Simulation summary

Task: estimate the PW91 result for InNaO in No. 123.
Answer: formation energy -1.03 eV per atom